Simulation summary

EAM (force field) predicts that Pt4Pd in No. 166 has an elastic tensor component C44 of 56.58 GPa, a Poisson's ratio (Hill) of 0.393, an aggregate compressional wave velocity VP of 4.269 km s⁻¹, a shear sound speed (polycrystalline) of 1.794 km s⁻¹ and a Debye temperature from elastic constants of 245.2 K.

PET-MAD-S 1.6 (machine-learned potential) predicts that Ba4N2BrI in No. 166 has an elastic tensor component C44 of 22.60 GPa, a Poisson's ratio (Hill) of 0.284, an aggregate compressional wave velocity VP of 3.478 km s⁻¹, a shear sound speed (polycrystalline) of 1.910 km s⁻¹ and a Debye temperature from elastic constants of 202.8 K.